Calculations on C replacing N (site 7 of 8) in In2 N8 Sc5 Y1 (space group R3m, no. 160) (on 1 of 24 sublattice sites) with optB88-vdW (remark: doubtful) yield a cell spin magnetic moment of 0.409 μB and a largest local spin magnetic moment μ$_{spin}$ of 0.088 μB.

Calculations on P replacing Se in Se4 Tl3 V1 (space group I$\bar{4}$3m, no. 217) (12.5% P doping) with revPBE (remark: doubtful: the moment doesn't fit the electron count, so bands are partly filled on this k-mesh) yield a cell spin magnetic moment of 0.890 μB and a largest local spin magnetic moment μ$_{spin}$ of 0.324 μB.

With PBE, we obtain for O substituting for F in CrF3 (space group R-3c) (1 in 24) a cell spin magnetic moment of 23 μB and a largest local spin magnetic moment μ$_{spin}$ of 2.828 μB.

Calculations on Zn replacing Ga (4-fold site) in Al1 Ga2 In1 O6 (space group Cm, no. 8) (on 1 of 8 sublattice sites) with PBEsol yield a cell spin magnetic moment of 0.999 μB and a largest local spin magnetic moment μ$_{spin}$ of 0.191 μB.

Calculations on a neutral Zr vacancy in cubic BZO (space group Pm$\bar{3}$m, no. 221) (supercell size: 40 atoms) with PBE (remark: doubtful: the moment doesn't fit the electron count, so bands are partly filled on this k-mesh) yield a cell spin magnetic moment of 3.333 μB and a largest local spin magnetic moment μ$_{spin}$ of 0.431 μB.

Calculations on a neutral W vacancy (next to 6 Se) in Mo1 S2 Se2 W1 (space group P3m1, no. 156) (supercell size: 36 atoms) with vdW-DF-C09 yield a cell spin magnetic moment of 0.001 μB and a largest local spin magnetic moment μ$_{spin}$ of 0.000 μB.

Calculations on a neutral Hf vacancy (site 1 of 2) in Hf2ZrTiO8 (space group Pm) (24-atom cell) with PBEsol (remark: doubtful) yield a cell spin magnetic moment of 4 μB.

Calculations on Ga replacing Sn in scrutinyite-type stannic oxide (on 1 of 8 sublattice sites) with PBE yield a cell spin magnetic moment of 1 μB and a largest local spin magnetic moment μ$_{spin}$ of 0.282 μB.